1. CoNi4 (I4/m), (110) surface, 7.8 Å film: TM magnetic moment per atom 0.92 μB per atom
2. trigonal Ba3Ti2PbO9 (P-3m1), neutral Pb self-interstitial, 30-atom cell, from the pure elements: AM05 (remark: doubtful: it includes the strain energy of another functional's geometry) formation enthalpy 5.44 eV